formula & symmetry & theory & remark & result \\
\hline
Zn5MgSTe5 & Pm & DFT-LDA & doubtful: it includes the strain energy of another functional's geometry & E_form -0.39 eV/atom \\
NiGe2 & Fm-3m & DFT (PBEsol) & - & density of electronic states g(E) within roughly 0.4 eV on either side of the Fermi level 0.381 states/eV per atom \\